Calculated properties

Within SevenNet-l3i5 (machine-learned potential), a neutral Ti-on-Pd antisite in Ti2PdAl8 [P4/mmm] (44-atom cell, from the pure elements) is found to have an E_f of 1.92 eV.
Within DFT-HSE06, a neutral Cu-on-Ru antisite (site 2 of 2) in Ru2Ni3CuAl6 [P4mm] (48-atom cell, from the pure elements) (remark: doubtful: it includes the strain energy of another functional's geometry) is found to have an E_f of 0.70 eV.